Simulation summary

When a (10-10) slab of hexagonal I1 Li1 O3 (P6_3) (9.4-Å-thick slab) is calculated with SCAN (remark: doubtful: it includes the strain energy of another functional's geometry), the surface energy is 0.53 J/m². We ran HSE06 on yttrium-site lanthanum in tetragonal YC2 (I4/mmm) (substituted fraction x = 1/8) and found that its density of states within about 0.4 eV of the Fermi level is 0.227 states/eV per atom. We ran BLYP on germanium-site bismuth in monoclinic Cu2 Ge1 Te3 (Cc) (substituted fraction x = 1/6) (remark: doubtful: it includes the strain energy of another functional's geometry) and found that its substitution energy is 0.28 eV. When a (101) slab of L10 VRh (8.7-Å-thick slab) is calculated with r²SCAN, the surface energy is 2.50 J/m². When zinc-site lithium in tetragonal ordered Hg0.5Zn0.5S (I-42d) (substituted fraction x = 1/8) is calculated with PBEsol, the substitution energy is 0.28 eV. When a (100) slab of tetragonal Ba1 La1 Ni1 O6 Ru1 (I-4) (8.3-Å-thick slab) is calculated with r²SCAN, the ionization potential is 5.29 eV. When monoclinic As1 S5 Sc6 (C2/m) is calculated with PET-MAD-S 1.6 (machine-learned potential), the formation energy is -2.06 eV per atom. We ran r²SCAN on a (001) slab of orthorhombic Ba1 Ru1 Y3 (Pmma) (13.3-Å-thick slab) and found that its density of states within about 0.2 eV of the Fermi level is 1.040 states/eV per atom.